compound  system  method  result
Mo(CH2CHCH2)Cp(CO) adsorbed on Mo(321)  -  rev-vdW-DF2  r(C–O) within the adsorbate 1.41 angstrom
Al(N(CH3)2)(dmap) adsorbed on Al-terminated θ-CuAl2(001)  dmap: 1-dimethylamino-2-propoxide  rev-vdW-DF2  r(C–O) within the adsorbate 1.44 angstrom; longest Al–N bond in the adsorbed species 2.13 angstrom; longest C–N bond in the adsorbed species 1.49 angstrom